Simulation summary

When a surface Ti atom (bonded to 3 N, and to 2 F of the adsorbate; 1.0 Å above the adsorbate-free surface's top heavy atom) beside reacted ClF3 (split into ClF2 (on Ti) and F (on Ti)) on NH-terminated TiN(111) (1 ML of NH on the sites of the next N layer) (surface coverage 1.08 nm⁻²) is calculated with PBEsol ΔSCF on r2SCAN+rVV10 geometries (remark: its lab check passed, but had no case like this; an idealized termination; its calibration, in a metal, may not carry over; other products may be lower), the core-level Ti 2p3/2 binding energy (from the Fermi level, calibrated to one measured line) is 455.95 eV.
We ran RPBE ΔSCF on r2SCAN+rVV10 geometries on a surface Ti atom (bonded to 8 Si, and to Cl of the adsorbate; level with the adsorbate-free surface's top heavy atom; one of 3 alike) beside reacted WCl5 (split into Cl4W (on Si and Ti) and Cl (on Ti)) on bare C54-phase TiSi<sub>2</sub>(001) (surface coverage 0.64 nm⁻²) (remark: its lab check passed, but had no case like this; the thin slab distorts; the surface is metastable, as it has a lower form; its calibration, in a metal, may not carry over; other products may be lower) and found that its core-level Ti 2p3/2 binding energy (from the Fermi level, calibrated to one measured line) is 453.95 eV.
We ran HSE06 ΔSCF on r2SCAN+rVV10 geometries on a surface Ti atom (bonded to 5 O, and to S of the adsorbate; 0.7 Å below the adsorbate-free surface's top heavy atom) beside intact adsorbed H2S on clean anatase TiO<sub>2</sub>(101) (surface coverage 0.86 nm⁻²) (remark: its lab check passed, but had no case like this; its calibration, in a metal, may not carry over; less sure for a transition metal in a compound) and found that its core-level Ti 2p3/2 binding energy (from the vacuum level of the adsorbate-free surface, calibrated to one measured line) is 463.57 eV.